When VMoO5 (P4/n, no. 85) (bands: r2scan) is calculated with DFT (r2SCAN), the frontier d bandwidth W_d is 0.71 eV, the largest hopping integral in the frontier d bands is 0.079 eV, the dimensionality of the strong-hopping network is 2 and the spread of the on-site energies of the frontier d orbitals is 0.00 eV.